Computed values

- Y<sub>3</sub>FeAl<sub>3</sub>Sn<sub>2</sub> in P-62m, no. 189, (10-10) surface, film thickness 12.4 Å: HSE06 hybrid DFT calculated energy band gap 0.00 eV
- CrRh2 in I41/amd, (001) surface, 11.3 Å film: GGA-PBEsol electronic DOS in a window of about ±0.2 eV centered on the Fermi energy 1.168 states/eV per atom, degree of spin polarisation around E<sub>F</sub> 39.36 %, highest spin magnetic moment among all atomic sites 2.679 Bohr magnetons
- Sc<sub>5</sub>SiSe<sub>2</sub>S<sub>2</sub> in C2/m, no. 12: r2SCAN meta-GGA K<sub>0</sub> 90 GPa
- La<sub>2</sub>PdZn in P2<sub>1</sub>/m, no. 11, neutral missing lanthanum atom (next to 3 Pd and 4 Zn), 32-atom cell, chemical potentials of the pure elements: r²SCAN+rVV10 (remark: doubtful: it includes the strain energy of another functional's geometry) E<sub>form</sub> 2.47 eV
- cubic double perovskite strontium aluminum tantalate, selenium atom occupying a tantalum lattice site, substituted fraction x = 1/4: DD-r²SCANH calculated largest energy gap near the Fermi level 2.297 eV, calculated energy gap between occupied and unoccupied states 2.131 eV, M<sub>tot</sub> per cell 1 Bohr magnetons, highest spin magnetic moment among all atomic sites 0.175 Bohr magnetons
- Ra<sub>2</sub>FeTaO<sub>6</sub> in Fm-3m, no. 225: CAM-B3LYP (remark: not the ground state) calculated largest energy gap near the Fermi level 5.817 eV, calculated energy gap between occupied and unoccupied states 5.817 eV, highest spin magnetic moment among all atomic sites 4.240 Bohr magnetons
- Pu<sub>4</sub>S<sub>3</sub>OF<sub>4</sub> in I-42m, no. 121: BEEF-vdW magnetic moment 1.67 Bohr magnetons per atom
- triuranium octaoxide in P-62m, no. 189, (10-10) surface, film thickness 5.9 Å: GGA-PBEsol mean NN distance 2.012 angstrom, distance between the top and bottom atomic planes of the slab 4.737 angstrom, shortest interatomic distance 1.944 angstrom
- Hf1 S2 Se2 Ta1 in C2/m, Br dopant on a S site, 1 in 12: mBEEF electronic DOS in a window of about ±0.4 eV centered on the Fermi energy 0.302 states/eV per atom
- AcZn<sub>2</sub>VN<sub>4</sub> in I-42m, no. 121, (1 0 0) surface, film thickness 10.7 Å: HSE06 hybrid DFT valence band maximum below the vacuum level 5.57 eV
- HfTi<sub>3</sub>Mn<sub>2</sub> in P4/mmm, no. 123, (1 1 0) surface, film thickness 8.5 Å: HSE06 hybrid DFT electronic DOS in a window of about ±0.2 eV centered on the Fermi energy 0.631 states/eV per atom
- NbMo3S8 in Cm, sheet, 1 layer: HSE12s electronic DOS in a window of about ±0.2 eV centered on the Fermi energy 0.197 states/eV per atom
- TiIrZn<sub>2</sub> in F-43m, no. 216, (1 1 0) surface, film thickness 10.8 Å: HSE06 hybrid DFT (remark: doubtful: the cell's symmetry or starting geometry may have kept it from a lower structure) electronic DOS in a window of about ±0.2 eV centered on the Fermi energy 0.458 states/eV per atom
- Ge9Si7 in Cm, In substituting for Ge (site 8 of 9), 1 in 18: r2SCAN meta-GGA calculated largest energy gap near the Fermi level 0.480 eV, calculated energy gap between occupied and unoccupied states 0.000 eV
- In4SnTe5 in I4/mmm: HSE12s electronic DOS in a window of about ±0.2 eV centered on the Fermi energy 0.454 states/eV per atom
- TiPd, (010) slab, ca. 11 Å thick, in the ordered crystal's own setting, outermost Pd sites occupied by Pt: HISS electronic DOS in a window of about ±0.2 eV centered on the Fermi energy 0.670 states/eV per atom
- KCuS in P6<sub>3</sub>/mmc, no. 194, neutral missing copper atom, supercell of 24 atoms: GGA-PBEsol calculated largest energy gap near the Fermi level 0.689 eV, calculated energy gap between occupied and unoccupied states 0.000 eV
- ScZr<sub>9</sub>In<sub>2</sub> in P4/mmm, no. 123, neutral scandium on the indium site, 24-atom cell, chemical potentials of the pure elements: MS0 (remark: doubtful: it includes the strain energy of another functional's geometry) E<sub>form</sub> 1.65 eV
- VFePt<sub>2</sub> in P4/mmm, no. 123: r2SCAN meta-GGA (remark: doubtful) lattice parameter a 3.847 angstrom, lattice parameter c 3.819 angstrom
- MgHg<sub>2</sub>Se<sub>3</sub> in Imm2, no. 44, (1 0 0) surface, film thickness 10.8 Å: WC calculated minimum direct band gap 0.902 eV
- ScTe<sub>4</sub> in P4/mcc, no. 124: r2SCAN meta-GGA volume per atom 32.4 Å3/atom
- InGa<sub>5</sub>PAs<sub>5</sub> in P2, no. 3, beryllium atom occupying a gallium lattice site (site 2 of 3), substituted fraction x = 1/10: PET-OMat-S (machine-learned potential) substitution energy 0.41 eV
- CdZn<sub>2</sub>O<sub>3</sub> in I-4m2, no. 119, (1 0 0) surface, film thickness 9.9 Å: HSE06 hybrid DFT E<sub>vac</sub> − E<sub>CBM</sub> 4.42 eV
- Ti<sub>3</sub>NSe in Cmcm, no. 63, (1 1 0) surface, film thickness 12.2 Å: HSE06 hybrid DFT (remark: doubtful: it includes the strain energy of another functional's geometry) surface formation energy 1.63 J/m^2
- GdRu<sub>4</sub>Sn<sub>6</sub> in I-42m, no. 121, (1 0 0) surface, film thickness 10.2 Å: GGA-PBEsol surface formation energy 1.76 J/m^2
- Pb<sub>3</sub>Sn<sub>2</sub>S<sub>3</sub>Se<sub>2</sub> in I4mm, no. 107, (1 1 0) surface, film thickness 8.9 Å: HSE06 hybrid DFT mean NN distance 2.746 angstrom, distance between the top and bottom atomic planes of the slab 5.994 angstrom, shortest interatomic distance 2.555 angstrom
- Sr<sub>3</sub>Au<sub>4</sub>Cu<sub>2</sub> in C2/m, no. 12, (1 1 0) surface, film thickness 8.3 Å: r2SCAN meta-GGA surface formation energy 0.83 J/m^2
- ZrNb<sub>2</sub>MoN<sub>4</sub> in P3m1, no. 156: PET-MAD-S 1.6 (machine-learned potential) enthalpy of formation -1.20 eV per atom
- Zn<sub>2</sub>Sn<sub>2</sub>AsSb<sub>3</sub> in C2, no. 5: HSE06 hybrid DFT calculated largest energy gap near the Fermi level 0.424 eV, calculated energy gap between occupied and unoccupied states 0.424 eV
- Ga<sub>2</sub>AlPAs<sub>2</sub> in Cm, no. 8: HSE06 hybrid DFT calculated largest energy gap near the Fermi level 2.065 eV, calculated energy gap between occupied and unoccupied states 2.065 eV
- Zr<sub>2</sub>TaNb<sub>3</sub>N<sub>2</sub> in Imma, no. 74: PET-OMat-S (machine-learned potential) volume per atom 15.5 Å3/atom
- Y4Ir7Ge6 in Im-3m, Sn substituting for Ge, 8.33% Sn: v2-sregTM electronic DOS in a window of about ±0.4 eV centered on the Fermi energy 0.378 states/eV per atom